Computed values

Compound, Space group, Case, Functional, Remark, Highest phonon wavenumber at q = 0 (without LO–TO splitting) [cm-1]
Sc2MoAl2Ga, C2/m, "+5.4% shear, axes [010] and [100]", PET-OMAD-S (machine-learned potential), without LO-TO splitting, 430